Calculated properties

With r²SCAN+rVV10, we obtain for substitutional vanadium on the silicon site in zinc silicate-II (substituted fraction x = 1/4) a substitution energy E$_{sub}$ of 1.90 eV. With EAM (force field), we obtain for Pd$_{3}$Cu$_{2}$Au$_{3}$ (space group Amm2) a volume per atom of 14.9 Å³ per atom.